{"formula": "fluorinated wurtzite ZnO(10-10), with 11.9 F per nm²", "case": "surface Zn atom (bonded to 2 O and F, and to F of the adsorbate; 2.7 Å below the adsorbate-free surface's top heavy atom) beside reacted WF6 (split into F5W (on O and Zn) and F (on Zn)), coverage 0.75 per nm²", "xc": "r²SCAN ΔSCF on r²SCAN+rVV10 geometries", "remark": "its lab check passed, but had no case like this; the surface is metastable, as it has a lower form; its calibration, in a metal, may not carry over; other products may be lower", "Zn 2p3/2 core-level binding energy (CLBE, from the surface's pre-adsorption vacuum level, aligned to one measured peak) [eV]": 1028.64}
{"formula": "amorphous InGaZnO4 surface at a coverage of 6.9 OH per nm²", "case": "surface Zn atom (bonded to 4 O; 2.6 Å below the adsorbate-free surface's top heavy atom) beside the adsorbed product of the step O-H* + O-ZrCl3* → (O)2ZrCl2* + HCl (earlier: ZrCl4 binds at O-H and loses Cl as HCl), surface coverage 0.86 nm⁻²", "xc": "PBEsol ΔSCF on r²SCAN+rVV10 geometries", "remark": "its lab check passed, but had no case like this; one small patch, and a learned potential made the glass; the surface is metastable, as it has a lower form; its calibration, in a metal, may not carry over; the product may have lower forms", "Zn 2p3/2 core-level binding energy (CLBE, from the surface's pre-adsorption vacuum level, aligned to one measured peak) [eV]": 1025.94}